First-principles data

Crystal, Symmetry, Case, Functional, Valence band maximum below the vacuum level [eV]
KCdSb, P4/nmm, "(100) surface, 4.8 Å film", r²SCAN, 2.98